DFT results

We ran r2SCAN+rVV10 on the reaction Co(CO)3(NO) → Co(CO)2(NO)* + CO* at a full inhibitor layer of aniline (bound by aniline → C6H6N* + ½ H2; 5.4 per nm²) on bare Cu(111) (1.48 nm² cell) (remark: a surface atom is drawn up, over an unknown barrier; an unconfirmed saddle) and found that its q_B(reacting Cu, TS) from Bader charge analysis is 0.62 e, its q_B(reacting Co, TS) from Bader charge analysis is 0.69 e and its q_B(reacting C, TS) from Bader charge analysis is 1.02 e.